Calculated properties

Task: estimate the r²SCAN-L result for rhombohedral AlBP₂ [R3m] (at 3 GPa).
Answer: calculated minimum vertical band gap 1.766 eV

Task: estimate the rVV10 result for 2H-niobium diselenide [P6₃/mmc] (+1.5% shear deformation between [11̄00] and [0001]).
Answer: lowest zone-centre optic mode frequency (negative when imaginary) 15.88 cm-1

Q: What does DFT (r2SCAN) give for orthorhombic LuMgNO [Pmma] (remark: without LO-TO splitting)?
A: The ω_max(Γ) is 550 cm-1.

Task: estimate the DD-RSH-CAM result for rhombohedral Cd₂YPO₆ [R3̄].
Answer: calculated energy band gap 4.8 eV